compound & space group & functional & result \\
\hline
Na2CuFeF7 & Cc & r2SCAN+U & elastic stiffness constant C$_{11}$ 122 GPa; elastic stiffness constant C$_{12}$ 41.5 GPa; elastic stiffness constant C$_{13}$ 45.8 GPa; elastic stiffness constant C$_{22}$ 70.9 GPa; elastic stiffness constant C$_{23}$ 34.3 GPa; elastic stiffness constant C$_{33}$ 103 GPa \\
Fe3Al3Si2 & P-1 & r2SCAN & elastic stiffness constant C$_{24}$ 30.0 GPa; elastic stiffness constant C$_{25}$ -29.4 GPa; elastic stiffness constant C$_{26}$ 6.4 GPa; elastic stiffness constant C$_{34}$ -6.1 GPa; elastic stiffness constant C$_{35}$ -4.9 GPa; elastic stiffness constant C$_{36}$ 2.3 GPa \\
PdSr$_{8}$N$_{4}$ & R-3m, #166 & r2SCAN+rVV10 & elastic stiffness constant C$_{11}$ 76.3 GPa; elastic stiffness constant C$_{12}$ 23.8 GPa; elastic stiffness constant C$_{13}$ 12.9 GPa; elastic stiffness constant C$_{33}$ 60.0 GPa; elastic stiffness constant C$_{44}$ 9.0 GPa; elastic stiffness constant C$_{14}$ -2.6 GPa \\
W$_{2}$CrYO$_{8}$ & P2/c, #13 & r2SCAN+U & elastic stiffness constant C$_{11}$ 296 GPa; elastic stiffness constant C$_{12}$ 101 GPa; elastic stiffness constant C$_{13}$ 166 GPa; elastic stiffness constant C$_{22}$ 224 GPa; elastic stiffness constant C$_{23}$ 157 GPa; elastic stiffness constant C$_{33}$ 273 GPa \\